Computed values

Sr2Ca2SbBiO (I4mm), As substituting for Bi, 1 in 5; RS-DDH; computed maximum bandgap in the neighbourhood of the Fermi energy 1.475 eV; computed gap between the highest occupied and lowest unoccupied levels 1.475 eV